a MgAg (100) [Pm$\bar{3}$m]/NiSi$_{3}$P$_{4}$ (100) [I$\bar{4}$2m] stack was studied in r2SCAN+rVV10 (remark: this method failed a lab check: work of separation), where its separation work equals 1.43 J m-2.